Q: What does PET-OMat-S (machine-learned potential) give for zinc incorporated on the boron sublattice (next to 2 N) in B<sub>5</sub>N<sub>2</sub>P<sub>2</sub>As in No. 119 (sublattice concentration 1/25)?
A: The energy of substitution is 0.1 eV.

Q: What does r2SCAN meta-GGA give for lead incorporated on the gallium sublattice (next to 6 Ga, 1 Pd and 7 Ru) in Ru<sub>5</sub>PdGa<sub>6</sub> in No. 12 (sublattice concentration 1/12)?
A: The energy of substitution is 2.2 eV.